DFT results

formula	case	theory	H-Br bond distance (bond that forms during the reaction) [Å]	H–Br Mayer BO (bond made in the reaction)
gas-phase encounter complex of MoO2Br2 and HOSiH2OSiH2OH leading to MoO2(OSiH2OSiH2OH)Br and HBr	singlet; second reactant: a molecular model of a pair of neighbouring silanols; surface modeled: silica	ωB97X-D3(BJ)	2.59	0.03